{"formula": "ordered Si1.5Sn0.5C", "sg": "#150", "xc": "PBEsol+D3(BJ)", "ΔH_mix relative to SiSn (P-6m2) and SiC (P-6m2) [meV per atom]": 163.1}
{"formula": "Si3Sn2C", "sg": "#150", "xc": "PBEsol+D3(BJ)", "ΔH_mix relative to SiSn (P-6m2) and SiC (P-6m2) [meV per atom]": 86.28}